bixbyite In2O3 [Ia-3], vacancy of In, charge -2, spin 1/2, on the In site with 6 O at a mean 2.19 Å, about C1 symmetry
functional: DD-PBE0 on HSE06 geometries
remark: this charge is never the stable one
N↑ − N↓ summed over all In atoms: -0.02 electrons
N↑ − N↓ summed over all O atoms: 1.02 electrons

Si, In(Si), q = 0, S = 1/2, approximate Cs symmetry
functional: DD-PBE0 on HSE06 geometries
remark: the cell is far too small for this state
N↑ − N↓ summed over all In atoms: 0.06 electrons
N↑ − N↓ summed over all Si atoms: 0.94 electrons